First-principles data

* YCuOSe in P4/nmm, no. 129, under 10 GPa pressure: HSE06 calculated band gap 2.9 eV [experiment: YCuOSe (P4/nmm) at ambient pressure: optical gap 2.58 eV (polycrystal, bulk)]